DFT results

Q: What does r2SCAN+rVV10 give for trigonal K3Ag2CdCl9 [P-3m1]?
A: The plasma frequency ω_p is 1.72 eV, the v_F,rms is 3.67 ×10⁵ m/s, the product of electrical resistivity ρ and carrier mean free path λ is 66.5 ×10⁻¹⁶ Ω m², the minimum unscreened plasma frequency is 1.46 eV, the ħω_p (max) is 1.84 eV and the ρλ product along the best axis is 59.5 ×10⁻¹⁶ Ω m².

Task: estimate the r²SCAN result for orthorhombic ScHfGa2 [Amm2].
Answer: plasma frequency ω_p 3.82 eV, v_F,rms 4.18 ×10⁵ m/s, product of electrical resistivity ρ and carrier mean free path λ 14.6 ×10⁻¹⁶ Ω m², minimum unscreened plasma frequency 2.59 eV, ħω_p (max) 4.96 eV and ρλ product along the best axis 8.54 ×10⁻¹⁶ Ω m²

Task: estimate the r2SCAN+U result for monoclinic ZnFe(PO4)2 [P2_1/m].
Answer: plasma frequency ω_p 1.04 eV, v_F,rms 1.43 ×10⁵ m/s, product of electrical resistivity ρ and carrier mean free path λ 69.8 ×10⁻¹⁶ Ω m², minimum unscreened plasma frequency 0.33 eV, ħω_p (max) 1.30 eV and ρλ product along the best axis 47.7 ×10⁻¹⁶ Ω m²

Q: What does r²SCAN give for monoclinic ordered VW2.5Mo2.5 [C2/m]?
A: The plasma frequency ω_p is 6.51 eV, the v_F,rms is 7.58 ×10⁵ m/s, the product of electrical resistivity ρ and carrier mean free path λ is 9.36 ×10⁻¹⁶ Ω m², the minimum unscreened plasma frequency is 6.21 eV, the ħω_p (max) is 6.67 eV and the ρλ product along the best axis is 9.08 ×10⁻¹⁶ Ω m².

Task: estimate the r²SCAN result for rhombohedral Ti4Ru [R-3m].
Answer: plasma frequency ω_p 3.33 eV, v_F,rms 2.76 ×10⁵ m/s, product of electrical resistivity ρ and carrier mean free path λ 13.5 ×10⁻¹⁶ Ω m², minimum unscreened plasma frequency 3.26 eV, ħω_p (max) 3.36 eV and ρλ product along the best axis 12.5 ×10⁻¹⁶ Ω m²

Task: estimate the r2SCAN+rVV10 result for monoclinic Ba2PdP2 [C2/m].
Answer: plasma frequency ω_p 2.00 eV, v_F,rms 2.76 ×10⁵ m/s, product of electrical resistivity ρ and carrier mean free path λ 39.1 ×10⁻¹⁶ Ω m², minimum unscreened plasma frequency 0.95 eV, ħω_p (max) 3.10 eV and ρλ product along the best axis 18.5 ×10⁻¹⁶ Ω m²

Task: estimate the r²SCAN result for hexagonal Ti5Sb3N [P6_3/mcm].
Answer: plasma frequency ω_p 2.02 eV, v_F,rms 1.90 ×10⁵ m/s, product of electrical resistivity ρ and carrier mean free path λ 26.0 ×10⁻¹⁶ Ω m², minimum unscreened plasma frequency 1.54 eV, ħω_p (max) 2.75 eV and ρλ product along the best axis 15.3 ×10⁻¹⁶ Ω m²

Q: What does r²SCAN give for ZnAs [Imm2]?
A: The plasma frequency ω_p is 5.61 eV, the v_F,rms is 9.78 ×10⁵ m/s, the product of electrical resistivity ρ and carrier mean free path λ is 18.3 ×10⁻¹⁶ Ω m², the minimum unscreened plasma frequency is 1.75 eV, the ħω_p (max) is 8.99 eV and the ρλ product along the best axis is 8.63 ×10⁻¹⁶ Ω m².